HSE06 on r²SCAN geometries gives an In atom (neighbours O at 2.00, 2.05 and 2.15 Å; nearest metal Zn at 3.01 Å; 1.62 Å from the defect) with the most spin in its sphere at an O vacancy (charge +1; the missing O was bonded to 1 In and 3 Zn; nearest metals In at 1.6 Å, Zn at 1.9 Å, Zn at 2.3 Å, Zn at 2.4 Å and Ga at 3.6 Å) in amorphous InGaZnO₄ generated with a cooling rate of 270 K/ps (remark: a learned potential made the glass; this form is never the stable one in HSE06) a s-like net spin within the atom's PAW radius of 0.083 electrons, an α minus β p-electron population in the atom's PAW sphere of 0.076 electrons and a local d spin magnetization in the PAW sphere of 0.010 electrons.